Computed values

Task: estimate the MACE-MPA-0 (machine-learned potential) result for W2MoN3 [Amm2] (+2% biaxial strain in the (001) plane).
Answer: atomic volume 10.1 Å^3/atom